Task: estimate the r²SCAN result for Tb2Al (space group Pnma).
Answer: average QTAIM charge of Tb 0.97 e and average QTAIM charge of Al -1.95 e

Task: estimate the r²SCAN result for BaAu4Si (space group Cmcm).
Answer: average QTAIM charge of Ba 1.39 e, average QTAIM charge of Au -0.52 e and average QTAIM charge of Si 0.69 e

Q: What does r²SCAN give for Ba2Ag5Ga4 (space group Fmmm)?
A: The average QTAIM charge of Ba is 1.27 e, the average QTAIM charge of Ag is -0.46 e and the average QTAIM charge of Ga is -0.06 e.

Task: estimate the r²SCAN+rVV10 result for AgSnSi2Te6 (space group C2/c).
Answer: average QTAIM charge of Ag 0.20 e, average QTAIM charge of Sn 0.76 e, average QTAIM charge of Si 0.83 e and average QTAIM charge of Te -0.44 e

Q: What does r²SCAN give for Sr3Pt4In2 (space group C2/m)?
A: The average QTAIM charge of Sr is 1.39 e, the average QTAIM charge of Pt is -1.20 e and the average QTAIM charge of In is 0.31 e.

Q: What does r²SCAN give for LaRuIrGa2 (space group I-4m2)?
A: The average QTAIM charge of La is 1.63 e, the average QTAIM charge of Ru is -0.67 e, the average QTAIM charge of Ir is -1.20 e and the average QTAIM charge of Ga is 0.12 e.

Q: What does r²SCAN+rVV10 give for Cs2RbO (space group C2/m)?
A: The average QTAIM charge of Cs is 0.57 e, the average QTAIM charge of Rb is 0.33 e and the average QTAIM charge of O is -1.46 e.

Task: estimate the r²SCAN result for ScNi6Ge4 (space group P-6m2).
Answer: average QTAIM charge of Sc 1.60 e, average QTAIM charge of Ni -0.18 e and average QTAIM charge of Ge -0.13 e